Calculated properties

Compound	Symmetry	Method	Undoped Seebeck coefficient with scattering by density of states (600 K) [μV/K]	Undoped Seebeck coefficient with scattering by density of states (900 K) [μV/K]
WTe₂	P6̄m2	HSE06 + spin-orbit coupling	416	304